Computed values

formula & space group & theory & Frohlich binding (hole) [meV] & Frohlich binding (electron) [meV] \\
\hline
Fe₂TiSi & Fm3̄m, cubic & r²SCAN & 12 & 23 \\
luzonite Ga₀.₇₅Al₀.₂₅As & P4̄3m, cubic & r²SCAN & 7 & 3 \\
rock-salt MgSe & - & r²SCAN & 85 & 47 \\
Ba₂ZnSbP & P2₁/m, monoclinic & r²SCAN & 17 & 22 \\
zircon-type ZrSiO₄ & - & r²SCAN & 321 & 385 \\